1. Sr2HfTe4 (space group Pbam): r2SCAN+rVV10 net spin moment 0.00 μB per atom
2. NaIn2Cl3 (space group Cmmm): r2SCAN+rVV10 net spin moment 0.00 μB per atom
3. Rb2Bi2Cl5F3 (space group Amm2): r2SCAN+rVV10 net spin moment 0.00 μB per atom
4. (NO2)H2F2(HF2) (space group C2/m): rev-vdW-DF2 net spin moment 0.00 μB per atom